Computed values

tetragonal SrCa$_{2}$Pd$_{2}$ intermetallic [#127] by DFT (PBEsol) → calculated bandgap 0.00 eV
orthorhombic Re$_{6}$Fe$_{6}$AlGa$_{3}$ intermetallic [#42] by r2SCAN meta-GGA → calculated bandgap 0.00 eV
monoclinic SnSbTe$_{3}$ [#11], sheet, 1-layer by r2SCAN+rVV10 → calculated bandgap 0.00 eV
triclinic Mo$_{2}$O$_{2}$Br$_{3}$Cl$_{5}$ [#1] by r2SCAN+rVV10 → calculated bandgap 1.05 eV